Calculations on the recoil ejection of F from the surface of rearranged form of fluorinated β-Ga2O3(010), with terminal F and bridging F (kick along the outward normal to the F atom, which has 2 F-Ga bonds to the surface and lies 0.31 Å below the highest atom, 1.37 nm² cell at 0 K, one trajectory after a recoil of 6.866 eV) with r²SCAN molecular dynamics yield a F restoring force (t = 6.65 fs) of 3.63 eV/Å, a F restoring force (t = 14.44 fs) of 3.49 eV/Å, a F restoring force (t = 22.54 fs) of 2.66 eV/Å, a F restoring force (t = 35.24 fs) of 1.31 eV/Å, a F restoring force (t = 51.75 fs) of 0.56 eV/Å and a F restoring force (t = 69.75 fs) of 0.25 eV/Å.